Crystal, Symmetry, System, Theory, Remark, Result
single O₂ molecule on pristine free-standing 2D SiO₂ (hexagonal bilayer), -, transition-state structure for through-plane transport, r²SCAN+rVV10, -, "enlargement of the opening, measured as the mean in-plane movement of the guest's nearest neighbours away from it 0.03 Å; maximum displacement of the membrane atoms 0.07 Å; energy cost of deforming the sheet 0.04 eV; total magnetization 2 μ_B"
amorphous In-Ga-Zn oxide (In:Ga:Zn = 4:2:3), -, "O atom (bonded to 2 In and 1 Ga; 3.48 Å from the defect) at interstitial H (charge +1; as a hydroxyl; nearest metals Zn at 2.5 Å, In at 2.6 Å, In at 2.9 Å, In at 3.1 Å and Ga at 3.2 Å)", LAK on r²SCAN geometries, such values missed their lab check; a learned potential made the glass, ¹⁷O QCC (C_Q) -3.23 MHz
C1 Ta2, #164, Ruᵢ diffusion, optB86b-vdW on r²SCAN geometries, "not checked against measurements; a lower, disordered structure isn't counted", migration barrier within the (001) plane 2.34 eV; 3D migration barrier 2.96 eV; highest saddle-point energy along the Ru diffusion path relative to bulk Ru 8.63 eV
"Si(100)-(2×1), with one OH and one H on each dimer, and every OH on the same side of the row", -, "reaction OH* + BuSH → SBu* + H2O (BuSH = butanethiol), 1.18 nm² cell, gas at 10 Pa", transition-state theory on ωB97M-V//r²SCAN+rVV10, r2SCAN+rVV10 missed its lab check on sticking probabilities, "Arrhenius activation energy of the reaction from the adsorbed state at 250 °C 1.15 eV; log10 of the first-order rate constant for reaction of the adsorbed species, in s⁻¹, at 250 °C 0.8; log10 of the rate constant of the reverse reaction in s⁻¹ at 250 °C 1.3; log10 of the reaction probability per surface collision at 250 °C -11.9"
4H-SiC, #186, "mercury substituting for silicon, Si_h site, net magnetic moment 2 μB when the charge is 0 and 1 μB when it is -1", DD-r²SCAN, such values missed their lab check, "relaxation energy in charge state 0, from the equilibrium geometry of charge state -1 0.28 eV; dimensionless Huang–Rhys coupling constant S for the defect relaxing in charge state 0 from its charge -1 geometry 6.9; effective phonon energy ħΩ in charge state 0, along the 0/-1 configuration coordinate 31 meV; relaxation energy in charge state -1, from the equilibrium geometry of charge state 0 0.31 eV; dimensionless Huang–Rhys coupling constant S for the defect relaxing in charge state -1 from its charge 0 geometry 7.0; effective phonon energy ħΩ in charge state -1, along the 0/-1 configuration coordinate 36 meV"
amorphous 1:3:2 indium-gallium-zinc oxide, -, "H atom (neighbours Zn at 1.65 Å (which has 3 O), Zn at 1.82 Å (4 O), In at 2.43 Å (5 O); nearest O at 2.50 and 2.65 Å) at an O vacancy holding one H (charge 0; as H on metal; the missing O was bonded to 1 In, 1 Ga and 1 Zn; nearest metals Zn at 1.8 Å, Ga at 1.8 Å, In at 2.5 Å, Ga at 3.1 Å and Zn at 3.2 Å)", HSE06 on r²SCAN geometries, not checked against measurements; a learned potential made the glass; this form is never the stable one in HSE06, isotropic hyperfine constant A_iso of ¹H 101 MHz; ¹H hyperfine interaction along the principal axis of weakest coupling 97.0 MHz; principal ¹H hyperfine coupling constant of intermediate magnitude 98.0 MHz; ¹H hyperfine coupling tensor principal component (largest in magnitude) 109 MHz
amorphous InGaZnO₄, -, "In atom (bonded to 6 O; 3.63 Å from the defect) at an O vacancy holding one H (charge -1; as H on metal; the missing O was bonded to 3 In and 1 Zn; nearest metals In at 2.1 Å, Zn at 2.3 Å, In at 2.5 Å, In at 2.8 Å and Ga at 3.0 Å)", LAK on r²SCAN geometries, "such values missed their lab check, which had only other elements; a learned potential made the glass; it may ionize in a larger cell; metals trap two of the electrons, and in HSE06 such forms are almost never as stable as charge +1; includes a lasting rearrangement of the glass", ¹¹⁵In C_Q 219 MHz
"Si–H bond-breaking reaction of SiH₂(GeH₃)–H, a cluster model for SiGe, with OH⁻(aq)", -, "3 extra explicit H2O, [etchant] = 1 M, associative pathway", PBE0-D3(BJ)/SMD//B3LYP-D4, "this method missed its lab check; in ωB97M-V/SMD it lies below a neighboring minimum, so is no barrier from that side", Gibbs free energy of TS3 (H transfer) relative to the separated reactants at 25 °C 48.2 kJ/mol
transition state of the gas-phase abstraction Ta((CH3)3CN)(N(CH3)2)3 + H → Ta(CH3C(CH2)(CH3)N)(N(CH3)2)3 + H2, -, S = 1/2 pathway, ωB97X-D3(BJ), -, modulus of the imaginary frequency ω‡ 1369 cm⁻¹; Hirshfeld charge of the first reactant fragment 0.05 e; excess of spin-up over spin-down electrons on the first reactant's atoms 0.62
C, Fd-3m, "interstitial C next to interstitial C, charge -1, spin 1/2, about C1 symmetry, nucleus: C with 4 C at 1.53 to 1.55 Å, 2.4 Å from the atom with the most spin", HSE06, -, smallest-magnitude principal component of the carbon-13 HFC tensor 29.9 MHz; intermediate-magnitude principal value of the ¹³C hyperfine tensor 30.0 MHz; largest-magnitude principal value of the ¹³C hyperfine tensor 35.4 MHz; core spin-polarisation contribution to the ¹³C Fermi contact term -1.07 MHz
gas-phase dissociative electron attachment e⁻ + GeCl(NMe2) → Ge(NMe2) + Cl⁻, -, -, ωB97M-V//ωB97X-D3(BJ), not checked against measurements, thermochemical threshold at 0 K 0.63 eV
gas-phase electron-impact dissociative ionization e + SnH₂(NH₂) → SnH(NH₂)⁺ + H + 2e, -, -, B2GP-PLYP-D3(BJ)//ωB97X-D3(BJ), not checked against measurements, thermochemical threshold at 0 K 9.85 eV